Crystal	Space group	Case	Functional	Remark	Result
ordered InAs0.5P0.5	P-4m2	As-on-In antisite defect (AsIn), at the allowed chemical potentials that minimize its formation energy	r2SCAN+rVV10 with HSE06 band edges	further charges may be stable	defect formation energy at the valence band maximum (q = +2) 0.54 eV; defect formation energy at the valence band maximum (q = +1) 0.86 eV; defect formation energy at the valence band maximum (q = 0) 1.53 eV
monoclinic RbTaO3	-	H interstitial (H(i))	r2SCAN with HSE06 band edges	-	(+/-) charge transition level above the VBM 3.95 eV; (+/-) charge transition level below the CBM 1.19 eV